First-principles data

Nb2CrMn [No. 123], neutral missing Mn atom, 32-site supercell by vdW-DF-cx => DOS within ~0.4 eV of EF 0.842 states/eV per atom